Relaxed structures from a DFT study of the gas-phase oxidative addition Ru(Me-amd)2(CO) + N2H4 → Ru(Me-amd)2(NH2)2(CO); Me-amd: N,N'-dimethylacetamidinate

They can include metastable forms and fragments. Learned potentials proposed many of the starting structures.

A free molecule (9 C, 22 H, 6 N, 1 O and 1 Ru atoms, singlet), relaxed in ωB97X-D3(BJ):
39
pbc="F F F"
Ru -0.297 0.174 -0.483
C -3.424 -0.701 -0.66
H -4.281 -0.916 -0.001
H -3.748 0.069 -1.376
H -3.184 -1.618 -1.226
N -2.291 -0.237 0.092
C -1.947 -0.676 1.278
C -2.705 -1.635 2.144
H -2.509 -1.443 3.208
H -3.786 -1.581 1.964
H -2.361 -2.654 1.904
N -0.736 -0.205 1.552
C 0.108 -0.883 2.516
H -0.262 -0.706 3.541
H 1.123 -0.474 2.445
H 0.162 -1.971 2.342
C 1.444 2.041 1.52
H 1.249 3.04 1.084
H 2.427 2.076 2.021
H 0.678 1.857 2.286
N 1.394 0.974 0.546
C 2.199 0.946 -0.521
C 3.559 1.582 -0.577
H 3.457 2.677 -0.637
H 4.126 1.347 0.335
H 4.131 1.238 -1.448
N 1.562 0.324 -1.466
C 2.021 -0.085 -2.761
H 1.189 0.041 -3.47
H 2.309 -1.151 -2.764
H 2.882 0.512 -3.104
C -0.837 2.026 -0.639
O -1.201 3.101 -0.751
N -0.947 -0.172 -2.301
H -1.805 0.287 -2.576
H -1.044 -1.165 -2.481
N 0.078 -1.856 -0.381
H 0.933 -2.002 0.153
H 0.335 -2.183 -1.311

A free molecule (9 C, 22 H, 6 N, 1 O and 1 Ru atoms, triplet), relaxed in ωB97X-D3(BJ):
39
pbc="F F F"
Ru 0.384 -0.423 -0.18
C 2.202 2.005 3.234
H 1.526 2.436 3.998
H 2.911 2.799 2.934
H 2.793 1.221 3.736
N 1.495 1.409 2.121
C 0.842 2.149 1.276
C 0.662 3.648 1.454
H 0.945 3.967 2.463
H -0.382 3.944 1.28
H 1.285 4.2 0.733
N 0.29 1.568 0.185
C -0.438 2.37 -0.781
H -1.478 2.588 -0.47
H 0.062 3.331 -0.99
H -0.472 1.82 -1.73
C 0.57 -3.664 -0.668
H -0.114 -4.53 -0.694
H 1.208 -3.704 -1.572
H 1.231 -3.792 0.203
N -0.129 -2.411 -0.557
C -1.258 -2.113 -1.192
C -2.144 -3.149 -1.832
H -3.035 -2.707 -2.292
H -2.465 -3.891 -1.084
H -1.584 -3.686 -2.612
N -1.451 -0.806 -1.183
C -2.657 -0.108 -1.535
H -2.457 0.663 -2.298
H -3.438 -0.775 -1.934
H -3.076 0.407 -0.653
C 2.138 -0.509 0.621
O 3.2 -0.747 0.963
N -0.366 -0.736 1.615
H -0.554 -1.654 2
H -0.269 -0.014 2.325
N 1.194 -0.251 -1.96
H 2.181 -0.338 -2.155
H 0.649 -0.519 -2.77

The reactants' complex (9 C, 22 H, 6 N, 1 O and 1 Ru atoms, singlet), relaxed in ωB97X-D3(BJ):
39
pbc="F F F"
Ru 0.404 0.155 -1.036
C -0.308 0.842 2.176
H -0.909 -0.039 2.475
H 0.195 1.225 3.083
H -1.015 1.615 1.84
N 0.61 0.558 1.098
C 1.541 -0.388 1.192
C 1.906 -1.094 2.471
H 1.705 -0.467 3.349
H 2.965 -1.387 2.476
H 1.305 -2.014 2.563
N 2.037 -0.708 0.004
C 2.866 -1.872 -0.203
H 3.743 -1.896 0.47
H 3.241 -1.866 -1.236
H 2.308 -2.818 -0.063
C -2.183 2.103 -1.658
H -3.204 2.213 -1.255
H -2.249 2.157 -2.761
H -1.595 2.973 -1.323
N -1.537 0.894 -1.231
C -2.091 -0.182 -0.702
C -3.533 -0.345 -0.298
H -3.618 -0.374 0.8
H -3.934 -1.292 -0.689
H -4.158 0.476 -0.672
N -1.163 -1.117 -0.531
C -1.322 -2.306 0.255
H -0.593 -3.063 -0.078
H -2.328 -2.751 0.154
H -1.143 -2.133 1.336
C 0.546 -0.479 -2.734
O 0.655 -0.912 -3.804
N 1.418 2.934 -0.539
H 2.264 3.471 -0.369
H 1.121 2.52 0.342
N 1.721 1.809 -1.377
H 1.684 2.125 -2.338
H 2.647 1.432 -1.186
